Calculated properties

Ti6CN5 (P-3m1); PET-MAD-S 1.6 (machine-learned potential); C44 188.3 GPa; νH 0.238; speed of sound (longitudinal, polycrystalline) 9.383 km/s; polycrystalline transverse sound velocity 5.501 km/s; θD^el 852.4 K
Ag3As (P6_3/mmc); rSCAN; formation energy 0.11 eV/atom
B3Bi3N8 (P-6); PET-OMAD-S (machine-learned potential); lowest ω_opt(Γ) (< 0 if imaginary) -274.3 1/cm
antiperovskite SnSr3O (Pm-3m), -1% uniaxial strain along [110]; DFT-PBE (remark: without LO-TO splitting); ω_max(Γ) 244 1/cm
CoIrNi2Si4 (Pm); PW91; volume per atom 12.9 Å3/atom
Cs3ScI6 (Fm-3m); DFT-HSE06; theoretical energy gap 3.68 eV
ordered In0.6Ga0.4P (R3m), -1.5% biaxial strain in the (0001) plane; GFN1-xTB (tight binding); volume per atom 24.1 Å3/atom
RuTiSr2O6 (P4/mmm), at 2 GPa; DFT-PBEsol (remark: doubtful); spin polarization near the Fermi level 20.67 %; maximum local spin moment 0.392 μB
GaAlSc2Mg2O8 (Pm); DFT (LDA); electron band mass 0.46 m_e
TiO2 (P42/nmc); GW (G0W0@PBE); theoretical energy gap 3.79 eV; vs expt.: TiO2 (phase not stated): band gap = 3.03 eV (0 K)
AlGa5As6 (P3m1), +0.8% uniaxial strain along [1-100]; GFN1-xTB (tight binding); E(ε) − E(0) 0.313 meV per atom; uniaxial stress (tension positive) 0.575 GPa
InBiSTe2, freestanding sheet; DFT (LDA); in-plane ⟨Y2D⟩ 59.90 N/m
YLi2 (Fd-3m); DFT-PBE; νH 0.324; speed of sound (longitudinal, polycrystalline) 4.081 km/s; polycrystalline transverse sound velocity 2.081 km/s; θD^el 241.7 K
NbZrSr2O6 (P4/mmm), on the lattice of Sr2TiNbO6; PBE+U; theoretical energy gap 0.00 eV
AlInCu2O4 (Imm2), -3% biaxial strain in the (100) plane; DFT-PBEsol; volume per atom 11.4 Å3/atom
Ni3Pt3FeMn (P-4m2); PET-OMat-S (machine-learned potential); incompressibility 179 GPa